Simulation summary

Task: estimate the HSE06-D3(BJ)//r²SCAN+rVV10 result for the reaction O-H* + MoF6 → O-MoF5* + HF (with that O pulled off the surface) on hydroxylated m-HfO<sub>2</sub>(-111) (2.3 terminal OH/nm², 2.3 bridging OH/nm²) (1.31 nm² cell) (remark: r2SCAN+rVV10 missed its lab check on barriers; a lower path may exist; includes a rearrangement of the surface; the adsorbed and transition states count from slightly different forms of the surface; the adsorbed molecule has a nearly broken bond).
Answer: activation energy E<sub>a</sub> referenced to the adsorbed state 0.69 eV

Q: What does r²SCAN+rVV10 give for the reaction [C3H5O]* + Ru(tmm)(CO)3 → [C3H5O]Ru(tmm)(CO)2* + CO (Ru(tmm)(CO)3 = tricarbonyl(trimethylenemethane)ruthenium) at a full inhibitor layer of acetone (bound by acetone → C3H5O* + ½ H2; 3.4 per nm²) on pristine (100) surface of TiN (1.78 nm² cell) (remark: not checked against measurements; a higher saddle may lie on the way; from a constrained structure, not a true saddle; its electronic state is in doubt; the constraint may raise the top; the true top may be higher)?
A: The activation energy E<sub>a</sub> referenced to the adsorbed state is 2.80 eV.